Computed values

r2SCAN run on Sr-doped polar orthorhombic ZrO2 (Pca2₁) with Sr on 3.12% of cation sites and charge-compensating vacancies on 1.56% of O sites, single-domain (111) epitaxial film at -2% in-plane biaxial strain, single Zr31SrO63 SQS, 1 ∥ long axis, 3 ∥ polarization defined relative to the fluorite phase (remark: not checked against measurements) finished: out-of-plane d33,f of a substrate-clamped film = -5.05 pm/V
RPBE run on Zr2Al in I4/mcm (remark: not checked against measurements) finished: a-axis ρ₀λ figure of merit in the constant-mean-free-path approximation = 15.1 ×10⁻¹⁶ Ω m², ρ₀λ product along c (constant mean free path approximation) = 9.24 ×10⁻¹⁶ Ω m², orientation-averaged ρ₀λ figure of merit in the constant-mean-free-path approximation = 12.5 ×10⁻¹⁶ Ω m²
HSE06 run on monoclinic HfO2 in P21/c, Ba on Hf's site, net spin 0 μB at charge 0 and 1 μB at charge -1 (remark: one charge is never the lowest (negative U); such values missed their lab check) finished: ħΩ (charge 0, 0/-1 configuration coordinate) = 45 meV, structural relaxation energy of the q = -1 state from the atomic positions of the q = 0 state = 4.03 eV, HR factor, q = -1, starting at the q = 0 geometry = 130, ħΩ (charge -1, 0/-1 configuration coordinate) = 29 meV
ωB97M-V//ωB97X-D3(BJ) run on gas-phase dissociative electron attachment e⁻ + GeHEt2 → GeHEt⁻ + C2H5 (remark: not checked against measurements) finished: thermochemical onset at 0 K = 1.14 eV
r²SCAN on r²SCAN+rVV10 geometries run on H–Si(111) (one Si–H bond per top-layer atom), Mo atom (in ClMoO2; bonded to 2 O and Cl, and to Si of the surface) of the adsorbed product of the step Si-H* + MoO2Cl2 → Si-MoO2Cl* + HCl, 0.87 nm⁻² coverage (remark: the product may have lower forms) finished: ground-state Bader charge of Mo = 2.00 e
r²SCAN+rVV10 run on wurtzite Al0.75Sc0.25N with Si on 12.5% of the cation sites and compensating vacancies on 4.17% of the cation sites, stress-free, one quasi-random Al28Sc12Si6N48 cell finished: average Born dynamical charge of Al transverse to the c axis = 2.65 e, mean BEC of Al along c = 2.73 e, average Born dynamical charge of Si transverse to the c axis = 3.22 e, mean BEC of Si along c = 3.31 e, average Born dynamical charge of Sc transverse to the c axis = 3.03 e, mean BEC of Sc along c = 3.34 e
scalar-relativistic r²SCAN run on Ni + Ga system (two neutral atoms in free space), lowest electronic state located, positive if the negative end points away from Ga finished: electric dipole moment at an internuclear distance of 0.6 Å = 0.80 D, electric dipole moment at an internuclear distance of 0.7 Å = -0.63 D, electric dipole moment at an internuclear distance of 0.8 Å = -0.16 D, electric dipole moment at an internuclear distance of 0.9 Å = -0.17 D, electric dipole moment at an internuclear distance of 1 Å = -1.17 D, electric dipole moment at an internuclear distance of 1.1 Å = -0.87 D
r²SCAN+rVV10 run on one Li atom on defect-free freestanding single-layer 1H-MoTe2 (remark: this method missed its lab check) finished: binding energy at the most stable site, relative to the free atom (positive = bound) = 1.49 eV, penetration transition-state energy vs. free atom = 0.01 eV, most favorable site energy measured from bulk lithium = 0.13 eV, relative energy of the pass-through transition state (zero: Li atom in its bulk) = 1.63 eV
PBEsol (partly with r²SCAN force constants) + T-matrix and Boltzmann transport run on 4H-carborundum, Sb dopant on a C site, 4H, hexagonal carbon site, +1 charge state, electron-phonon scattering neglected, isotropic average (remark: the same calculation in r2SCAN missed its lab check on dopants that give free carriers; the defect's scattering is probably a little low; from a small supercell, whose images affect the defect strongly) finished: critical defect concentration for a 10% drop in κ_L at 300 K = 9.1e+17 cm^-3, critical defect concentration for a 50% drop in κ_L at 300 K = 3.2e+19 cm^-3
optB88-vdW//r²SCAN+rVV10 run on clean (111) facet of Cu, reaction Ru(EtCp)2 → C14H17Ru* + H* (by C-H scission; Ru(EtCp)2 = bis(ethylcyclopentadienyl)ruthenium) at a full inhibitor layer of pivalic acid (bound by tBuCOOH → C5H9O2* + ½ H2; 3.4 per nm²), A = 1.48 nm² per cell (remark: not checked against measurements; the inhibitors move aside, over an unknown barrier) finished: reaction energy to the adsorbed products, relative to the separated reactants = 1.56 eV
B2GP-PLYP-D3(BJ)//ωB97X-D3(BJ) run on CF⁺ + CH + 2e⁻ channel in electron ionization of gas-phase C2HF, parent molecule: fluoroacetylene (remark: this method's mean absolute error is over its lab check's limit) finished: thermochemical onset at 0 K = 16.75 eV
ωB97M-V/SMD//B3LYP-D4 run on second transition state in the aqueous cleavage of the Si-O bond of SiF3-OH by water, 3 further explicit waters, in pure water, associative path; at this point: H transfer finished: Wiberg bond index of the Si–O bond to the leaving group = 0.73, q_IAO(central Si) = 2.02 e, IAO partial charge of the leaving oxygen atom = -0.92 e
ωB97M(2)//PBE0-D3(BJ) run on gas-phase reaction Zn(dmae)2 → Zn(dmae) + dmae, dmae: 2-dimethylaminoethoxo (remark: not checked against measurements) finished: reaction enthalpy for bond cleavage at 298 K = 420.1 kJ mol⁻¹
HISS run on F occupying the oxygen site in amorphous 10:1:1 In-Ga-Zn oxide, average over sites (remark: a learned potential made the glass; not checked against measurements) finished: energy of the oxygen vacancy filling reaction with half a molecule of F2 (defect charge +2 unfilled and +1 filled, Fermi level at the conduction band minimum, negative if favoured) = -4.92 eV
HSE06 on r²SCAN geometries run on amorphous oxide with a metal composition of In:Ga:Zn = 1:4:1, O atom (neighbours Ga at 1.82 Å (which has 4 O), Ga at 1.94 Å (5 O), Ga at 1.95 Å (4 O); 4.22 Å from the defect) at an O vacancy holding one H (charge 0; as H on metal; the missing O was bonded to 1 In and 3 Ga; nearest metals Ga at 1.8 Å, Ga at 2.0 Å, Ga at 2.4 Å, In at 2.5 Å and Ga at 3.3 Å) (remark: a learned potential made the glass; this form is never the stable one in HSE06) finished: atomic s spin population ρ_s in the PAW sphere = 0.009 electrons, l = 1 projected spin population in the atom's PAW augmentation sphere = 0.059 electrons
HSE06 run on Ti on Zn's site with added H near the interface of amorphous Al2O3 on amorphous InGaZn4O7, 2.3 Å into the amorphous InGaZn4O7 from interface 1 (remark: one site in one model; includes a wider rearrangement of the stack; not checked against measurements) finished: binding energy versus interstitial H 6.9 Å into amorphous InGaZn4O7, positive if bound, p-type limit with E_F at the a-InGaZn4O7 VBM = -0.70 eV, binding energy (positive if bound) relative to interstitial H 6.9 Å into the amorphous InGaZn4O7, Fermi level at mid-gap of amorphous InGaZn4O7 = -0.70 eV, E_B, positive when bound, relative to interstitial H 6.9 Å deep in amorphous InGaZn4O7, E_F = E_CBM of amorphous InGaZn4O7 = -0.70 eV
HSE06 ΔSCF on r²SCAN geometries run on zinc-blende InP in F-43m, As on In's site, charge +2, atom: As with 4 P at 2.37 Å, part of the defect (remark: such values missed their lab check; one k-point can split like atoms by about 0.3 eV) finished: As 3d core-level binding energy shift relative to substitutional As on the In site in charge state 0 = 1.73 eV
rev-vdW-DF2 run on adsorbed CH2CHC on Co(0001) (remark: this method missed its lab check) finished: formation energy w.r.t. CH4(g) + H2(g) = 2.95 eV
r2SCAN run on non-crystalline Ga-Zn oxide of metal composition Ga:Zn = 1:2, O atom (bonded to 1 Ga and 3 Zn; to 1 Ga and 2 Zn without the defect; 3.36 Å from the defect) at interstitial H (charge -1; as a hydroxyl; nearest metals Ga at 2.3 Å, Zn at 2.3 Å, Zn at 2.4 Å, Zn at 2.6 Å and Zn at 2.7 Å) (remark: such values missed their lab check; a learned potential made the glass; metals trap two of the electrons, and in HSE06 such forms are almost never as stable as charge +1; includes a lasting rearrangement of the glass) finished: electric quadrupole coupling constant C_Q of the O-17 nucleus = -4.71 MHz, quadrupolar asymmetry parameter η_Q = 0.30
r²SCAN-D4//ωB97X-D3(BJ) run on free-electron attachment to vapor-phase CH3CF=CH2 with dissociation into CH3CFCH and H⁻, parent molecule: 2-fluoropropene (remark: not checked against measurements) finished: thermochemical onset at 0 K = 4.01 eV
RPBE//rev-vdW-DF2 run on adsorbed TaI2 on Al-terminated Al3Ta(110) (remark: the same calculation in rev-vdW-DF2 missed its lab check) finished: formation energy referenced to solid Ta and gas-phase HI and H2 = -1.95 eV
harmonic transition-state theory on rev-vdW-DF2 run on bond-breaking step that turns adsorbed AlI4 into adsorbed AlI3 plus iodine adatom on Al/Sc-terminated Al3Sc(111) (remark: this method missed its lab check on barriers; further bonds break past the saddle) finished: decadic logarithm of the forward rate coefficient in s⁻¹ at 200 °C = 10.6, decadic logarithm of the forward rate coefficient in s⁻¹ at 300 °C = 11.0, decadic logarithm of the forward rate coefficient in s⁻¹ at 400 °C = 11.2, lg(k_rev/s⁻¹) at 300 °C, site-normalised, unit coverages = 1.3
r2SCAN run on bcc Mo(110) / W-terminated W5Si3-type W5Si3(110) junction, from bottom to top, interface supercell of 18:4 surface cells, strain no more than 2.3%, close-packed rows 7° off those of the crystal before (remark: this method missed its lab check; an idealized interface) finished: W_a for W5Si3 over Mo = 4.68 J m-2
r²SCAN on r²SCAN+rVV10 geometries run on bare RuAl (110) substrate, surface Al atom (bonded to 6 Ru and 4 Al, and to Ga of the adsorbate; 0.1 Å below the adsorbate-free surface's top heavy atom) beside intact adsorbed GaEt3, 1.00 nm⁻² coverage (remark: partly dissociated, with a bond stretched by over 18%; at best metastable, as a reacted form is lower) finished: ground-state Bader charge of Al = 1.81 e, final-state Bader charge of Al, including the core-hole charge = 0.29 e
ωB97M-V/C-PCM//B3LYP-D4 run on aqueous cleavage of the In-O bond of In(OH)2(H2O)-OGa(OH)2(H2O) (a cluster model of an oxide of In, Ga, Zn or Sn, such as IGZO or ITO) by H2O2 (keeping its O-O bond), 3 additional explicit waters, etchant concentration 1 mol/L, via initial coordination of the entering group to the metal (remark: this method missed its lab check; the change with temperature is unreliable; the metal has fewer neighbors than in many solids, so may react far more easily than its film; the metal may hold too few waters; ωB97M-V's barriers on metals are below measured ones; forms with a further bridge, which can be much lower, were left out) finished: lg(k/s⁻¹) per bond from Eyring theory at 80 °C and c(etchant) = 1 mol/L = 4.2
r²SCAN molecular dynamics run on amorphous SiO2 slab bearing 1.4 free OH groups per square nanometer, one impact of a neutral 25 eV Ar atom, incident along the normal, on a line that passes 1.52 Å from O 3.6 Å below the top and 1.12 Å from O 6.3 Å below the top, slab at 0 K, depths below the host's highest atom, negative above it (remark: the total energy wasn't well conserved; one trajectory, not a mean; a learned potential made the glass) finished: kinetic energy of the substrate at t = 37.5 fs = 1.63 eV, kinetic energy of the substrate at t = 44.3 fs = 3.55 eV, kinetic energy of the substrate at t = 67.5 fs = 8.01 eV, kinetic energy of the substrate at t = 129 fs = 9.16 eV, kinetic energy of the substrate at t = 250.5 fs = 6.08 eV, kinetic energy of the substrate at t = 372 fs = 4.56 eV
r²SCAN+rVV10 run on one K atom on free-standing monolayer 1T-TiS2 with one S vacancy in the upper face, where it lands from below finished: net atomic charge of K from Bader analysis = 0.90 e, Hirshfeld spin moment of K = 0.00 μ_B, net spin magnetization = 3 μ_B, shortest K–S interatomic distance = 3.07 Å
r2SCAN run on Zn at the symmetric [1-210] tilt grain boundary with (10-12) boundary plane in hcp Ru, substitutional at a Ru site 1.3 Å from the GB plane, one solute per 0.69 nm² (remark: this method missed its lab check) finished: solute segregation energy, referenced to a substitutional site in bulk Ru (negative values favour segregation) = -0.31 eV
r²SCAN+rVV10 run on hydroxylated rutile SnO2(110) with 4.7 terminal OH and 4.7 bridging OH per nm², with PH3 adsorbed, 0.78 intact molecules per nm² (remark: not checked against measurements; depends on the slab's thickness) finished: adsorption energy (negative if bound) = -0.30 eV
ωB97M-V//ωB97X-D3(BJ) run on OsO4 + HCHO → OsO2(HCOO)(OH) (addition, gas phase) (remark: not checked against measurements) finished: 298 K activation enthalpy for the singlet channel measured from the separated-reactant asymptote = 105.2 kJ mol⁻¹
r²SCAN+rVV10 run on freestanding (100)-oriented Hf0.5Zr0.5O2 thin film 2 cation layers thick, cut from the ferroelectric orthorhombic Pca2_1 phase, polar c axis, alternating Hf and Zr planes, relaxed in-plane lattice parameters, as-cut areas used, clean surfaces labeled by the as-cut polarization (remark: not checked against measurements; the film left that phase as it relaxed, and what it became depends on the search) finished: mean cation Bader charge Q_B in cation layer 1 from the positively polarised surface = 2.60 e, mean cation Bader charge Q_B in cation layer 2 from the positively polarised surface = 2.60 e
HSE06 run on substitutional defect I_S in an unsupported 1T-HfS2 sheet one monolayer thick (remark: a carrier spreads over the cell; such sites, shapes and spins missed their lab check) finished: overall spin moment when the charge is 0 = 1 μ_B, nearest-neighbor distance of the I atom (to Hf) in the 0 charge state = 3.04 Å, Bader charge of the I atom in charge state 0 = -0.56 e